* hydroxylated α-cristobalite SiO₂(101) (single silanols, 4.9 OH/nm²), band of the O-H stretch of hydrogen-bonded OH bonded to Hf and Si (one mode per cell) at the reacting site after the step O-HfCl3* + H2O2 → O-HfCl2(OOH)* + HCl (earlier: HfCl4 binds at O-H and loses Cl as HCl), 1.6 nm² surface cell: rev-vdW-DF2 (remark: not checked against measurements; the product may have lower forms) IR intensity per cell with the field normal to the surface 4.4 km/mol
* otherwise H-terminated Si(001)-2×1, band of the rock of SiH3 bonded to Ge (2 modes per cell) at the reacting site after the step Si2H6(g) → SiH3* + SiH3* (at neighbouring atoms of two dimers in one row (bare Si and bare Ge)), 2.4 nm² surface cell: rev-vdW-DF2 (remark: not checked against measurements; the product may have lower forms) IR intensity per cell with the field normal to the surface 0.2 km/mol
* β-Si₃N₄(0001) surface terminated with 6.0 NH₂ and 6.0 NH per nm², band of the skeletal bend at C bonded to three C and Hf (mixed with the skeletal bend at CH bonded to two C and Hf; the higher in wavenumber of 2 such; 3 modes per cell) at the reacting site after the step N-H* + Hf(MeCp)2Me(OMe) → N-Hf(MeCp)2(OMe)* + CH4, 1.5 nm² surface cell: PBEsol (remark: not checked against measurements; the product may have lower forms) IR intensity per cell with the field normal to the surface 2.6 km/mol
* InGaZnO₄ (amorphous, surface OH: 6.9 nm⁻²), band of the rock of CH3 bonded to C (mixed with the C-C stretch of CH3 bonded to C; the 3rd highest in wavenumber of 3 such; 2 modes per cell) at the reacting site before the step O-H* + O-SiH2(NHtBu)* → (O)2SiH2* + tBuNH2 (earlier: SiH2(NHtBu)2 binds at O-H and loses NHtBu as tBuNH2), 1.2 nm² surface cell: rev-vdW-DF2 (remark: not checked against measurements; one small patch, and a learned potential made the glass) IR intensity per cell with the field normal to the surface 1.7 km/mol